PBE run on fluorite silicon dioxide, under 8 GPa finished: calculated density = 4.234 g/cm3, ⟨d_NN⟩ = 1.971 Å, min. NN distance for Si = 1.971 Å [experiment: SiO2 (hexagonal) at ambient pressure: density = 2650 kg/m³, or 2.65 g/cm³ (298 K)]